compound & system & method & remark & initial-state Zn 1s core-level binding energy shift relative to the Zn average in the defect-free film [eV] & initial-state contribution to the Zn 1s binding energy shift, referenced to the same atom with no defect present [eV] \\
\hline
InGaZnO$_{4}$ in a low-density amorphous state at 5.24 g/cm³ & Zn atom (bonded to 4 O; 2.46 Å from the defect) at an O vacancy holding one H (charge -1; as H on metal; the missing O was bonded to 2 In and 1 Zn; nearest metals In at 1.6 Å, In at 1.8 Å, Zn at 2.2 Å, Zn at 2.6 Å and In at 3.4 Å) & r2SCAN & not checked against measurements; a learned potential made the glass; metals trap two of the electrons, and in HSE06 such forms are almost never as stable as charge +1; without the cell's charged background, about 0.2 eV higher per unit of positive charge; with the core hole its sign may differ & -0.05 & 0.34 \\